We ran optPBE-vdW on ZrMn<sub>6</sub>GaSn<sub>5</sub> (P-6m2, no. 187) (on the lattice of ZrMn6GaPb5) and found that its electronic DOS in a window of about ±0.4 eV centered on the Fermi energy is 0.717 states/eV per atom, its spin polarization P close to the Fermi level is -17.23 % and its largest single-site spin moment (m<sub>max</sub>) is 2.500 Bohr magnetons. We ran DFT-r2SCAN on WRu<sub>2</sub>Pt (Amm2, no. 38) and found that its cell volume per atom is 14.6 Å^3/atom.